Formula  Symmetry  Method  Remark  Electron effective mass [m_e]
BaSr2O3  Immm  r²SCAN  -  0.62
InGaF6  R-3  r²SCAN  -  0.51
SrCa2F6  P-31m  r²SCAN  -  0.58
BaMoSe4  I41/a  TASK  -  1.15
AlGaSSe2  Cc  r²SCAN+D4  doubtful  0.30
Ag2Al2TeS3  C2  r²SCAN  -  0.23
CaCdSn2O6  Imm2  GGA-PBEsol  -  0.24
Al2NP  P-4m2  r²SCAN  -  0.34
Bi2STeI2  P3m1  optPBE-vdW  -  1.06
NbRuAs  F-43m  GGA-PBEsol  doubtful: the gap is so narrow that the bands may be inverted  0.28
SrPbCdO2ICl  Cm  MS-B86bl  -  1.01
Fr2CsK3Cl6  C2/m  GGA-PBEsol  -  0.39
NaLiBe2As2  P-3m1  TASK  doubtful  0.65
Ag2ThBr6  P-31m  BEEF-vdW  -  0.49
Sr4SSe3  Cmmm  r²SCAN  doubtful  0.40
LiZnBO3  P-1  GGA-PBEsol  -  0.53